First-principles data

[DFT (PBE)] CoFe₅ (P3̄m1): ΔEf = 0.1 eV per atom
[revPBE+D3(BJ)] CsPbI2Br (Pmmm), started as Pmmm: ΔEf = -1.4 eV per atom
[PBE+D3(BJ)] AsPSe₃ (C2/m): ΔEf = -0.1 eV per atom
[rSCAN] ZnMgO₂ (P3m1): ΔEf = -2.3 eV per atom
[PET-MAD-S 1.6 (machine-learned potential)] VTiSi₂ (Pmmm): ΔEf = -0.4 eV per atom
[rSCAN] WHfCSi (R3m) (remark: doubtful: it includes the strain energy of another functional's geometry): ΔEf = -0.3 eV per atom
[PET-OMat-S (machine-learned potential)] Ta2WC3 (Cmcm): ΔEf = -0.3 eV per atom
[DFT (PBE)] ZrSiCSn (P3m1): ΔEf = 0.1 eV per atom
[PET-MAD-S 1.6 (machine-learned potential)] AgLiB₂H₈ (P3m1): ΔEf = -0.1 eV per atom
[PET-MAD-S 1.6+D3(BJ) (machine-learned potential)] InBNP (P3m1): ΔEf = -0.3 eV per atom
[DFT (PBE)] CdSn3O4 (Cm): ΔEf = -1.1 eV per atom
[DFT (PBEsol)] ZnS (P3m1): ΔEf = -0.8 eV per atom; vs experiment: ZnS (sphalerite, F-43m): formation enthalpy = -202.9 kJ/mol (298 K)
[PBE+D4] LiAu7O4 (C2/m) (remark: doubtful: it includes the strain energy of another functional's geometry): ΔEf = -0.1 eV per atom
[AM05] SnSiO4 (Cmmm): ΔEf = -2.0 eV per atom
[DFT (PBEsol)] Pb3ZrTi2O9 (Pmm2): ΔEf = -2.4 eV per atom
[DFT (LDA)] BiAlCr₂ (P2₁): ΔEf = 0.5 eV per atom
[revTPSS] Ti₅HfC₂N₂ (C2) (remark: doubtful: it includes the strain energy of another functional's geometry): ΔEf = -1.2 eV per atom
[MACE-MPA-0+D3(BJ) (machine-learned potential)] SnZnCdO₄ (Pmc2₁) (remark: doubtful: it relaxed to a cell whose proportions differ from the given one's by over 8%): ΔEf = -1.6 eV per atom
[rSCAN] NiHfGeSi (Pm) (remark: doubtful: it includes the strain energy of another functional's geometry): ΔEf = -0.3 eV per atom
[r2SCAN+rVV10] rock-salt LaS (Fm-3m): ΔEf = -2.5 eV per atom; vs experiment: formation enthalpy = -109 kcal/mol (298 K)
[RPBE] TaTiBa₂O₆ (P4/mmm) (remark: doubtful: it includes the strain energy of another functional's geometry): ΔEf = -2.8 eV per atom
[DFT (LDA)] GaAuSTe (R3m): ΔEf = -0.2 eV per atom
[DFT (PBEsol)] Sr2ZrSnO6 (P4/mmm): ΔEf = -2.8 eV per atom
[DFT (r2SCAN)] NiIrCoSi₆ (P3m1): ΔEf = -0.4 eV per atom